{"formula": "cubic RuAl (ruthenium aluminide)", "sg": "Pm3̄m", "case": "substitutional Hf on the Al sublattice at an anti-phase boundary on (110), shift vector 1/2[11̄1], laterally offset from the ideal fault structure", "xc": "RPBE on r2SCAN geometries", "remark": "not checked against measurements", "E_seg at the site nearest the fault plane, negative for binding [eV]": -0.020}
{"formula": "Si–H bond oxidation in Si(OH)₂F-H by aqueous HO₂⁻", "case": "1 M etchant, +3 explicit H2O, multi-step oxidation", "xc": "ωB97M-V/SMD//B3LYP-D4", "remark": "this method missed its lab check; probably too high, as this functional overestimates saddles with a long O-O bond", "G_rel of TS2 (H–O formation, Si–H and O–O scission, 25 °C, zero at isolated reactants) [kJ mol⁻¹]": 44.1}
{"formula": "amorphous InGaZnO_x (In/Ga/Zn molar ratio 1/1/2)", "case": "O atom (bonded to 1 In, 1 Ga and 2 Zn at 1.88 to 2.33 Å), undefected host, quenched structure no. 4", "xc": "r2SCAN with semicore states", "remark": "such values missed their lab check; a learned potential made the glass", "¹⁷O C_Q [MHz]": -2.94}
{"formula": "amorphous SiO₂ surface with an OH density of 4.1 nm⁻²", "case": "MoCl5 adsorbed on a full inhibitor layer of trimethoxy(phenyl)silane (bound by SiPh(OMe)3 + H* → SiC8H11O2* + CH4O; 2.1 per nm²), supercell area of 1.45 nm²", "xc": "HSE06-D3(BJ)//r2SCAN+rVV10", "remark": "not checked against measurements; one patch of a glass that a learned potential made; the slab has a lower form", "energy of molecular adsorption, with negative values meaning bound [eV]": -0.81}
{"formula": "conversion of acac* and O* into CH₃C(O)CHC(CH₂)O* and OH* over Pt(111)", "case": "acac: acetylacetonate", "xc": "optB88-vdW//rev-vdW-DF2", "remark": "the same calculation in rev-vdW-DF2 missed its lab check; the barrier may be too low, as DFT didn't follow the whole path", "reaction barrier referenced to the separately adsorbed reactants [eV]": 0.91}
{"formula": "3C-silicon carbide", "sg": "F4̄3m", "case": "substitutional Na impurity at the C site (Na_C), charge state +3, off-center Na, free-carrier scattering neglected, defect concentration 1×10²⁰ cm⁻³", "xc": "HSE06 (partly with r2SCAN force constants) + T-matrix and Boltzmann transport", "remark": "the same calculation in r2SCAN missed its lab check on dopants that give free carriers; the defect's scattering is probably a little low; from a small supercell, whose images affect the defect strongly; rough, as an atom is too loosely held to be harmonic", "κL (300 K, boundary MFP 20 nm) [W m-1 K-1]": 28.1, "κL (300 K, boundary MFP 100 nm) [W m-1 K-1]": 58.6, "κL (300 K, boundary MFP 1000 nm) [W m-1 K-1]": 93.3}
{"formula": "aqueous oxidation of the Si-C bond of Si(OH)3-CH2SiH3 (a cluster model of SiC or SiCO) by H2O2 with F⁻", "case": "3 additional explicit water molecules, 1 M preassociated etchant, stepwise oxidation", "xc": "LC-ωPBE-D3(BJ)/SMD//B3LYP-D4", "remark": "this method missed its lab check", "ΔG‡(25 °C, largest rise from reactants or any earlier minimum) [kJ mol⁻¹]": 181.8, "log₁₀(k_TST/s⁻¹) per bond (25 °C, [preassociated etchant] = 1 M)": -19.1}
{"formula": "adsorbed CH₂C(CH₂)NC on the Ni-terminated (100) surface of δ-Ni₂Si (axis convention b < a < c)", "xc": "RPBE//rev-vdW-DF2", "remark": "the same calculation in rev-vdW-DF2 missed its lab check", "E_f [CH₄(g)/NH₃(g)/H₂(g) reference] [eV]": 6.35}
{"formula": "TiN(100) (clean surface)", "case": "reaction [C4H7O]* + Ru(tmm)(CO)3 → [C4H7O]Ru(tmm)(CO)2* + CO (Ru(tmm)(CO)3 = tricarbonyl(trimethylenemethane)ruthenium) at a full inhibitor layer of butanal (bound by butanal → C4H7O* + ½ H2; 5.6 per nm²), less one molecule per cell,, supercell area of 1.78 nm²", "xc": "rev-vdW-DF2//r2SCAN+rVV10", "remark": "not checked against measurements; from a constrained structure, not a true saddle", "transition-state level, with the zero of energy at the separated reactants [eV]": 2.11, "activation barrier from the adsorbed state [eV]": 2.43}
{"formula": "bare ruthenium(0001)", "case": "reaction Hf(MeCp)2Me(OMe) → C14H19HfO* + H* (by C-H scission; Hf(MeCp)2Me(OMe) = methoxo(methyl)bis(methylcyclopentadienyl)hafnium) at a full inhibitor layer of ethanol (bound by EtOH → C2H5O* + ½ H2; 5.7 per nm²), less one molecule per cell,, supercell area of 1.57 nm²", "xc": "r2SCAN+rVV10", "remark": "an unconfirmed saddle; the inhibitors move aside, over an unknown barrier", "atoms-in-molecules (AIM) charge of the reacting Ru atom at the transition state [e]": 0.10, "atoms-in-molecules (AIM) charge of the reacting C atom at the transition state [e]": -0.15, "atoms-in-molecules (AIM) charge of the reacting H atom at the transition state [e]": -0.05}
{"formula": "TiN(100) (bare) vs. a-Si₃N₄ (NH₂: 4.3 nm⁻², NH: 4.3 nm⁻²)", "case": "initial uptake of (2,4-dimethylpentadienyl)(ethylcyclopentadienyl)ruthenium after the inhibitor butanal (100 Pa; a layer with a one-molecule gap in each cell wherever it stays), precursor pressure at the surface 10 Pa", "xc": "transition-state theory on optB88-vdW//r2SCAN+rVV10 (no better than guessing on published processes)", "remark": "r2SCAN+rVV10 missed its lab check on sticking probabilities; first steps on ideal surfaces, not a film's selectivity; one patch of a glass that a learned potential made; the limits are for a further step that takes 1 s or no time; the slab has a lower form; this approach missed its lab check on selectivity; uptake on Si3N4 may be too low; uptake on TiN(100) may be too low", "lower limit of log10(uptake rate on TiN(100) / uptake rate on Si₃N₄) at 150 °C": -46.5, "upper bound of the log10 uptake-rate ratio of TiN(100) to Si₃N₄ at 150 °C": -38.5}
{"formula": "a-In-Ga-Zn-O (In:Ga:Zn = 1:3:2) containing an O_i defect", "case": "at a site where it rests at charge 0 as a peroxide ion, with O bonded to Zn at 2.06 Å, In at 2.16 Å, Zn at 2.17 Å, and O bonded to Zn at 1.94 Å, Zn at 1.99 Å", "xc": "HSE", "remark": "a learned potential made the glass; not checked against measurements, and a related check on crystals missed; one site in one model", "ε(0/-2) − Ev [eV]": 1.49}